* Ni$_{6}$PdFe$_{2}$ (C2/m): EAM (force field) compression modulus 155 GPa
* SnY$_{4}$AsS$_{2}$ (P2/m): DFT-PBEsol θ$_{D}$^el 336.9 K
* Cu$_{2}$Al$_{2}$IrCo (C2/m): DFT-PBEsol density 9.620 g/cm^3, ⟨d$_{NN}$⟩ 2.451 Å, unit cell dimension a 9.265 Å, lattice constant b 2.959 Å, lattice parameter c 5.673 Å, angle β between the conventional lattice vectors a and c 106.4 degrees
* In$_{2}$PtPdZr$_{2}$Mg$_{2}$ (P$\bar{4}$m2): SCAN+rVV10 power reflection coefficient at 589 nm 44.94 %, refractive index n (λ = 589 nm) 2.596, Im(ñ) at 589 nm 2.435, refractive index n (λ = 193 nm) 1.405, Im(ñ) at 193 nm 2.108
* TlHgNO3Cl2 (P63/mmc): DFT-PBEsol (remark: doubtful) m$_{h}$* (harmonic average over directions) 8.629 m_0
* Co$_{2}$Sc$_{4}$Li (R$\bar{3}$m): DFT-PBEsol lowest optical-branch frequency at the BZ center (negative for an imaginary mode) 118.5 1/cm
* ZrGe (Pnma), at 2 GPa: DFT-PBEsol D(E) averaged from about 0.2 eV below to about 0.2 eV above E$_{F}$ 0.233 states/eV per atom
* FeCrH (Pmma), +1.5% equibiaxial strain in (100): DFT-PBEsol D(E) averaged from about 0.2 eV below to about 0.2 eV above E$_{F}$ 0.783 states/eV per atom, strain energy 6.191 meV per atom, direction-averaged in-plane stress σ$_{ip}$ (positive for tension) 8.515 GPa
* BaPd4O8 (R-3m): DFT-r2SCAN unit cell dimension a 6.211 Å, lattice parameter c 18.74 Å, density 5.499 g/cm^3, ⟨d$_{NN}$⟩ 2.095 Å
* TiSiGe (Amm2), +1.5% biaxial strain in the (010) plane: DFT-PBEsol average volume per atom 15 Å3/atom
* CuYO$_{3}$ (R$\bar{3}$c): SevenNet-0 (machine-learned potential) formation energy -2.0 eV per atom
* WN (Pnma): TPSS D(E) averaged from about 0.2 eV below to about 0.2 eV above E$_{F}$ 0.420 states/eV per atom
* MnK$_{3}$Cl$_{5}$ (I4/mcm), moments aligned ferromagnetically: DFT-HSE06 calculated band-gap energy 5.4 eV
* rhombohedral CuScO$_{2}$, +4.5% equibiaxial strain in (0001): PBEsol+U electron band mass 0.81 m_0
* InIrTcTa (P4$_{2}$/mmc): PET-OMAD-S (machine-learned potential) compression modulus 234 GPa
* CoCdOS (P4/nmm): DFT-r2SCAN calculated band-gap energy 0.0 eV